DFT results

We ran r²SCAN on ZrN [Fm-3m] (under a constant hydrostatic pressure of 4 GPa, in tension along [111], other stresses relaxed, stress and strain counted from the hydrostatic state) (remark: past the first instability in r2SCAN) and found that its shortest Zr-N distance (among the unstrained crystal's neighbours, at the highest stress) is 2.58 Å and its longest Zr-N distance (among the unstrained crystal's neighbours, at the highest stress) is 2.58 Å.